Calculations on CHCHC(CCH)CHC on Ru(101̄5) with optB88-vdW//rev-vdW-DF2 (remark: the same calculation in rev-vdW-DF2 missed its lab check) yield a formation energy ΔEf with respect to gaseous CH₄ and H₂ of 6.50 eV.
With optB88-vdW//rev-vdW-DF2, we obtain for SiBr₃ on Mo(321) (remark: the same calculation in rev-vdW-DF2 missed its lab check; some starts fell apart, so it may be short-lived) a ΔEf (vs. HBr(g), SiH₄(g), H₂(g)) of -4.37 eV.